First-principles data

formula; theory; remark; result
Al/Mg(0001) (single adatom); transition-state theory on r²SCAN+rVV10; "this method missed its lab check on barriers; only a scale, as the barrier is under 3 kT"; "rate per path of hopping in the easiest direction (25 °C) 1.1e+12 s⁻¹; rate per path of hopping in the easiest direction (100 °C) 1.3e+12 s⁻¹; rate per path of hopping in the easiest direction (250 °C) 1.5e+12 s⁻¹; rate per path of hopping in the easiest direction (400 °C) 1.7e+12 s⁻¹"
single Cu adatom on Al(111) with Ru in a quarter of its top layer; transition-state theory on r²SCAN+rVV10; "not checked against measurements; the adatom is metastable, as it's lower once it enters or rearranges the surface; the adatom is partly embedded, or the surface buckles under it; the added element's arrangement is assumed"; "rate per path of hopping in the easiest direction (25 °C) 0.0022 s⁻¹; rate per path of hopping in the easiest direction (100 °C) 2.7 s⁻¹; rate per path of hopping in the easiest direction (250 °C) 8700 s⁻¹; rate per path of hopping in the easiest direction (400 °C) 770000 s⁻¹"
a single F adatom on Nb(100); transition-state theory on RPBE with r²SCAN+rVV10's prefactor; "the same calculation in r2SCAN+rVV10 missed its lab check on barriers; only a scale, as the barrier is under 3 kT"; rate per path of hopping in the easiest direction (400 °C) 7.6e+11 s⁻¹
individual manganese adatom on the surface of monolayer 1T-HfSe2; transition-state theory on rev-vdW-DF2 with r²SCAN+rVV10's prefactor; "the same calculation in r2SCAN+rVV10 missed its lab check on barriers; a closer site of lower spin may have been missed"; "rate per path of hopping in the easiest direction (25 °C) 99 s⁻¹; rate per path of hopping in the easiest direction (100 °C) 13000 s⁻¹; rate per path of hopping in the easiest direction (250 °C) 3.5e+06 s⁻¹; rate per path of hopping in the easiest direction (400 °C) 7.7e+07 s⁻¹"
single Na adatom on H-terminated Si(111) (one H per surface Si atom); transition-state theory on r²SCAN+rVV10; "this method missed its lab check on barriers; may depend on the cell and k-mesh"; "rate per path of hopping in the easiest direction (25 °C) 3.8e+09 s⁻¹; rate per path of hopping in the easiest direction (100 °C) 1.4e+10 s⁻¹; rate per path of hopping in the easiest direction (250 °C) 6.5e+10 s⁻¹"
a single Ti adatom on monolayer WS2 under 1.5% of biaxial tension; transition-state theory on PBEsol with r²SCAN+rVV10's prefactor; the same calculation in r2SCAN+rVV10 missed its lab check on barriers; "rate per path of hopping in the easiest direction (25 °C) 140 s⁻¹; rate per path of hopping in the easiest direction (100 °C) 22000 s⁻¹; rate per path of hopping in the easiest direction (250 °C) 7.4e+06 s⁻¹; rate per path of hopping in the easiest direction (400 °C) 1.8e+08 s⁻¹"
Ge/Mo(211) (single adatom); transition-state theory on RPBE with r²SCAN+rVV10's prefactor; the same calculation in r2SCAN+rVV10 missed its lab check on barriers; "rate per path of hopping in the easiest direction (25 °C) 260000 s⁻¹; rate per path of hopping in the easiest direction (100 °C) 6.6e+06 s⁻¹; rate per path of hopping in the easiest direction (250 °C) 2.6e+08 s⁻¹; rate per path of hopping in the easiest direction (400 °C) 2.1e+09 s⁻¹"
a single Sb adatom on Zr(0001); transition-state theory on PBEsol; the same calculation in r2SCAN+rVV10 missed its lab check on barriers; "rate per path of hopping in the easiest direction (25 °C) 7.5e+09 s⁻¹; rate per path of hopping in the easiest direction (100 °C) 2.4e+10 s⁻¹; rate per path of hopping in the easiest direction (250 °C) 9.2e+10 s⁻¹"